Simulation summary

BaZrO3 (space group I4/mcm), neutral Zr vacancy, 30-atom cell, from the pure elements by PBE => formation energy 16.1 eV
Hf2Zr2C3 (space group R3m), neutral Hf vacancy (site 1 of 2), 28-atom cell, from the pure elements by PET-MAD-S 1.6 (machine-learned potential) => formation energy 7.0 eV
Cd1 Hg1 S1 Se1 (space group R3m, No. 160), neutral Cdᵢ, 28-atom cell, from the pure elements by PET-OMat-S (machine-learned potential) => formation energy 0.9 eV
Ti2C (space group Fd-3m), neutral H interstitial, 24-atom cell, C-rich by PBE (remark: doubtful: it includes the strain energy of another functional's geometry) => formation energy -0.9 eV
Na3 O3 Sb1 (space group I-43m, No. 217), neutral V_{Na}, 28-atom cell, from the pure elements by RPBE (remark: doubtful: it includes the strain energy of another functional's geometry) => formation energy 2.8 eV
Cu1 Rh2 Se4 (space group I4₁/amd, No. 141), neutral V_{Cu}, 28-atom cell, from the pure elements by r2SCAN => formation energy 0.9 eV
MgAl2O4 spinel (space group Fd-3m), neutral Al vacancy, 28-atom cell, from the pure elements by PBE (remark: doubtful: it includes the strain energy of another functional's geometry) => formation energy 11.9 eV
2H-TaS2 (space group P63/mmc), neutral S vacancy, 24-atom cell, S-rich by PBE (remark: doubtful: it includes the strain energy of another functional's geometry) => formation energy 2.4 eV